First-principles data

HfSiO4 [I41/amd], F on O's site next to N on O's site
functional: r2SCAN
remark: F_O–N_O(+5) may not be converged; the host may rearrange around F_O–N_O(+5)
binding energy (positive if they attract) (F_O(+1) + N_O(+4) → F_O–N_O(+5)): -1.41 eV

Pb₂UTeO₈ [#14], (010) surface plane, outermost layer O, subsurface Pb
functional: r2SCAN
surface energy: 0.7 J/m2

TmFe₂Si₂ [#139], (103) surface plane, outermost layer Fe, subsurface Si
functional: r2SCAN
tensile surface stress averaged over directions: 0.6 N/m

Nd2AuP2O [C2/m]
functional: r2SCAN
nearest neighbours (P–P): 2.21 Å
nearest neighbours (Nd–O): 2.37 Å
nearest neighbours (Au–P): 2.41 Å

YZrSb [#139], (110) surface plane, outermost layer half a plane of Zr, subsurface YSb
functional: r2SCAN+rVV10
tensile surface stress averaged over directions: 1.0 N/m

ordered Mg₀.₇₅Hg₀.₂₅Te [#215], F-on-Te substitution (FTe)
functional: r2SCAN+rVV10 with HSE06 band edges
transition level above valence band (+1/-1): 1.28 eV
transition level below conduction band (+1/-1): 0.70 eV

β-bismuth niobate, O monovacancy (VO), 2i site, fractional coordinates 0.46, 0.17, 0.86, growth regime where this defect forms most readily
functional: r2SCAN with HSE06 band edges
formation energy with Fermi level at valence band top (charge +2): -3.56 eV
formation energy with Fermi level at valence band top (charge +1): -0.43 eV
formation energy with Fermi level at valence band top (charge 0): 2.11 eV

ThRhSb [F-43m], (100) surface, ending in half a plane of Rh over ThSb, from the bulk band edges
functional: HSE06
electron affinity: 2.9 eV

LaNiIn₄ [#63], (112) surface plane, outermost layer In, subsurface Ni
functional: r2SCAN
surface energy: 0.8 J/m2

Pt₃Si [#62], (010) surface plane, outermost layer Pt, subsurface PtSi
functional: r2SCAN
tensile surface stress averaged over directions: 1.6 N/m

cubic aluminum phosphide, (100) surface plane, outermost layer half a plane of Al, subsurface P
functional: r2SCAN
empty surface states below conduction bottom: 0.44 eV
tensile surface stress averaged over directions: -0.3 N/m

MgTiZn₂ [#123], (001) surface plane, outermost layer half a plane of MgTi, subsurface 2 Zn
functional: r2SCAN
tensile surface stress averaged over directions: 1.3 N/m

CoPt3 [Pm-3m], (111) surface, ending in CoPt3 over CoPt3
functional: r2SCAN
surface energy: 1.7 J/m2

CsCl-type CsI [Pm-3m], (100) surface, ending in half a plane of I over Cs
functional: r2SCAN+rVV10
calculated gap at face: 3.90 eV

ordered InAs₀.₈₇₅P₀.₁₂₅ [#216], antisite P on the In sublattice (PIn), Wyckoff position 16e at (0.13, 0.13, 0.13)
functional: r2SCAN+rVV10 with HSE06 band edges
remark: further charges may be stable
transition level above valence band (+2/+1): 0.43 eV
transition level below conduction band (+2/+1): 0.10 eV

Sb₂(SO₄)₃ (antimony sulfate) [#14], H interstitial defect (Hᵢ), Δμ at the growth limit of lowest defect ΔHf
functional: r2SCAN with HSE06 band edges
remark: further charges may be stable
formation energy with Fermi level at valence band top (charge +1): -2.02 eV
formation energy with Fermi level at valence band top (charge -1): 4.99 eV